Calculated properties

TaN in P-6m2, Cl trapped at a vacancy of Ta, Cl next to 6 N and 7 Ta; RPBE on rescaled r2SCAN geometries (remark: not checked against measurements; the small cell strains the interstitial, raising its energy); binding energy of interstitial Cl to the vacancy (positive if they attract, without zero-point energy) 5.41 eV; binding energy of interstitial Cl to the vacancy (positive if they attract, with zero-point energy from r2SCAN) 5.44 eV
tetragonal RuO₂ in P4₂/mnm, Cl bound to the Ru vacancy, Cl in 1-fold O coordination; RPBE on rescaled r2SCAN geometries (remark: not checked against measurements; run without spin, though r2SCAN would give the crystal moments); binding energy of interstitial Cl to the vacancy (positive if they attract, without zero-point energy) 2.53 eV; binding energy of interstitial Cl to the vacancy (positive if they attract, with zero-point energy from r2SCAN) 2.54 eV